Computed values

[r2SCAN] SrMgGe₂O₆ (R3): mean electron effective mass = 0.36 m_e
[r2SCAN] HgAsO₃ (P-31m): mean electron effective mass = 0.23 m_e
[r²SCAN+rVV10] RbIn4Br5 (P4/mmm): mean electron effective mass = 0.31 m_e
[r2SCAN] Li₂BeSbH (R3m): mean electron effective mass = 0.41 m_e